Simulation summary

Within revPBE, rhombohedral K4ZnP2 (No. 166) (+1% equibiaxial strain in (0001)) is found to have an energy relative to the unstrained cell of 1.069 meV/atom and a mean in-plane stress, positive in tension of 0.458 GPa.

orthorhombic WMo2Si6 (No. 21) (-2% strain applied along the [100] axis) was studied in DFT (PBEsol) (remark: without LO-TO splitting), where its highest zone-center phonon frequency equals 425 cm-1.